Simulation summary

crystal; system; theory; remark; C 1s BE (vs. EF, one-point calibration to experiment) [eV]
bare TiSi2 (001) substrate (C54 phase); C atom (bonded to 2 H, C and S) of intact adsorbed EtSH, θ = 0.64 nm⁻²; PBEsol ΔSCF on r²SCAN+rVV10 geometries; "its lab check passed, but had no case like this; the thin slab distorts; the surface is metastable, as it has a lower form"; 285.69